Calculated properties

PBE+D3(BJ) run on TaMoSe3Te (space group P3m1), Bi on the Te site (Bi_Te), 1 in 4 finished: substitutional energy = 0.5 eV
PBEsol run on VWN2 (vanadium tungsten nitride) (space group Imm2), Mn on the vanadium site (Mn_V), 1 in 8 finished: substitutional energy = 1.8 eV
r2SCAN+SOC run on C3GeSi6 (space group Cm), Ga on the C site (Ga_C) (site 1 of 3), 1 in 9 (remark: doubtful: it includes the strain energy of another functional's geometry) finished: substitutional energy = 0.4 eV
r2SCAN+D3(BJ)-ATM run on TaW2Mo2N5 (tantalum tungsten molybdenum nitride) (space group P3m1), O on the N site (O_N) (next to 3 Mo and 3 W), 1 in 20 finished: substitutional energy = -0.5 eV
WC run on SiC (space group Cm), Sb substituting for Si (site 3 of 4), 1 in 16 (remark: doubtful: it includes the strain energy of another functional's geometry) finished: substitutional energy = 4.0 eV
optB88-vdW run on WTaSe2Te2 (space group P3m1), Bi on the Se site (Bi_Se) (next to 3 W), 1 in 8 finished: substitutional energy = 2.2 eV
PET-OMAD-S (machine-learned potential) run on HfNbAlC (hafnium niobium aluminum carbide) (space group P-3m1), N on the C site (N_C) (next to 6 Nb), 1 in 8 finished: substitutional energy = -1.0 eV
LDA run on rhombohedral antimony, Te at a substitutional site (Te_Sb), 1 in 32 (remark: doubtful: it includes the strain energy of another functional's geometry) finished: substitutional energy = 0.2 eV
PBEsol run on Sn2Si5Ge7 (space group Cm), Al substituting for Si (site 3 of 3), 1 in 10 (remark: doubtful: it relaxed to a cell whose proportions differ from the given one's by over 8%) finished: substitutional energy = 0.1 eV
PET-OMAD-S (machine-learned potential) run on WMoSeTe3 (space group P3m1), Sb substituting for Te (site 2 of 3), 1 in 12 (remark: doubtful: it includes the strain energy of another functional's geometry) finished: substitutional energy = 0.6 eV
r2SCAN+rVV10 run on LuNi2B2C (space group I4/mmm), Ag substituting for Ni, 1 in 10 (remark: doubtful: it includes the strain energy of another functional's geometry) finished: substitutional energy = 2.1 eV
r²SCAN run on germanium (space group P-3m1), In at a substitutional site (In_Ge), 1 in 36 (remark: doubtful: it includes the strain energy of another functional's geometry) finished: substitutional energy = 0.5 eV
PBE run on GaAlNP (space group Pmm2), Sn on the Ga site (Sn_Ga), 1 in 8 finished: substitutional energy = 1.2 eV
revTPSS run on intermetallic WAl5 (space group P6322), In on the Al site (In_Al) (site 2 of 3), 1 in 30 (remark: doubtful: it includes the strain energy of another functional's geometry) finished: substitutional energy = 1.1 eV
PET-OMat-S (machine-learned potential) run on WMoSSe3 (space group P3m1), N substituting for Se (site 1 of 3), 1 in 12 (remark: doubtful: it includes the strain energy of another functional's geometry) finished: substitutional energy = 1.4 eV
r2SCAN+D3(BJ)-ATM run on boron antimonide (space group F-43m), Be on the B site (Be_B), 1 in 16 finished: substitutional energy = -0.1 eV
PBEsol run on Na4Au2CSe (space group Amm2), Te on the Se site (Te_Se), 1 in 4 finished: substitutional energy = 0.5 eV
LDA run on cubic boron nitride, As on the N site (As_N), 1 in 27 (remark: doubtful: it includes the strain energy of another functional's geometry) finished: substitutional energy = 10.2 eV
PBEsol run on InAlN2 (indium aluminum nitride) (space group P3m1), Mg on the Al site (Mg_Al), 1 in 9 finished: substitutional energy = 2.2 eV
r2SCAN+rVV10 run on HfZr2TiN4 (hafnium zirconium titanium nitride) (space group P2/m), Mo on the Zr site (Mo_Zr) (site 2 of 2), 1 in 8 (remark: doubtful: it includes the strain energy of another functional's geometry) finished: substitutional energy = 3.0 eV
SevenNet-l3i5 (machine-learned potential) run on SrCu2Sb2 (strontium copper antimonide) (space group Cmme), Cd on the Sb site (Cd_Sb) (5-fold site), 1 in 12 finished: substitutional energy = 0.7 eV
LDA run on rock-salt ZrC (space group Fm-3m), Ti substituting for Zr, 1 in 16 (remark: doubtful: it includes the strain energy of another functional's geometry) finished: substitutional energy = 0.6 eV
PBEsol run on Ag2O (space group Cmme), Ni substituting for Ag (site 1 of 2), under +1.6% of biaxial strain in the (110) plane, 1 in 16 finished: substitutional energy = 0.0 eV
r²SCAN run on GST124 (space group R3m), I on the Te site (I_Te) (next to 3 Sb), 1 in 16 finished: substitutional energy = 0.3 eV